With hybrid DFT (HSE06), we obtain for a neutral native Ga interstitial (Ga_i) in GaBP2 (#26) (pure-element reservoirs, 32-atom supercell) (remark: doubtful: it includes the strain energy of another functional's geometry) an energy of formation of 3.93 eV.

Calculations on a neutral O-site vacancy (VO) (3-fold site) in InAsO4 (#63) (pure-element reservoirs, 36-atom supercell) with DFT-PBEsol yield an energy of formation of 2.96 eV.

Calculations on the (10-10) surface of FeCo5 (#189) (14.8 Å thick film) with DFT (LDA) yield an electronic density of states near the Fermi level (within about 0.2 eV) of 1.139 states/eV per atom, a spin polarisation of the electronic states near the Fermi level of -43.45 % and a maximum site-projected spin moment of 2.468 Bohr magnetons.

Calculations on Co at the Ru position (CoRu) in YRuIn3 (#221) (1 in every 6 substituted) with DFT (r2SCAN) (remark: doubtful) yield a substitution energy E_sub of 0.95 eV.

Calculations on the (110) surface of BaHg2 (Imma) (10.8 Å film) with DFT (r2SCAN) yield a surface energy per unit area of 0.56 J m-2.

With rVV10, we obtain for Cu2MoCl6 (#146) an electronic density of states near the Fermi level (within about 0.2 eV) of 0.545 states/eV per atom, a spin polarisation of the electronic states near the Fermi level of 99.98 %, a modulus of rigidity (Hill average) of 6.50 GPa, a VRH Young's modulus of 17.87 GPa, a stiffness matrix element C11 of 41.13 GPa and a stiffness matrix element C12 of 29.37 GPa.

With hybrid DFT (HSE06), we obtain for the (110) surface of Al2PAs (#122) (9.8 Å thick film) a mean NN distance of 2.367 angstrom, a slab thickness between the outermost nuclei of 8.340 angstrom and a minimum interatomic distance of 2.311 angstrom.

Calculations on the (0001) surface of RhCu3Ga3 (#176) (10.3 Å thick film) with hybrid DFT (HSE06) (remark: doubtful) yield an electronic density of states near the Fermi level (within about 0.2 eV) of 0.286 states/eV per atom.

Calculations on GaAl2PSb2 (#1) with hybrid DFT (HSE06) yield a computed largest energy gap near the Fermi level of 0.857 eV and a computed energy of the lowest unoccupied state relative to the highest occupied state of 0.857 eV.

With sX-LDA, we obtain for Pb2Sn4Zn2SeS7 (#1) a computed band-gap energy of 0.95 eV.

With SOGGA, we obtain for the neutral C interstitial (C_i) in IrCu7 (#225) (32-site supercell) an electronic density of states near the Fermi level (within about 0.4 eV) of 0.388 states/eV per atom.

Calculations on the (11-20) surface of MgBe2P2 (#164) (5.4 Å thick film) with hybrid DFT (HSE06) yield a CBM depth below vacuum of 4.34 eV.

With hybrid DFT (HSE06), we obtain for a (110) film of HgZnS2 (about 8 Å thick (on the ordered crystal's own axes)) an ionization potential (IP) of 6.45 eV.

Calculations on the (11-20) surface of CuCoS2 (#166) (14.9 Å thick film) with TM yield an ionization potential (IP) of 5.44 eV.

Calculations on Ga at the Pb position (GaPb) in Rb2PbO3 (#62) (1 in every 4 substituted) with DD-RSH-CAM (remark: doubtful) yield a computed largest energy gap near the Fermi level of 3.799 eV.

Calculations on Nb at the Hf position (NbHf) in Zn2HfO4 (#55) (1 in every 4 substituted) with DFT (r2SCAN) (remark: doubtful: two programs disagree under PBEsol) yield a substitution energy E_sub of 3.22 eV.